Computed values

compound	space group	method	remark	energy of mixing from Na4Br3I and Ag4Br3I in the Pm-3m structure [meV/atom]
ordered NaAgBr1.5I0.5	P4/mmm, tetragonal	r2SCAN+SOC	doubtful: the cell and its end members may not have kept one structure	17.77
NaAg3Br3I	P4/mmm	hybrid DFT (HSE06)	doubtful: the cell and its end members may not have kept one structure	7.082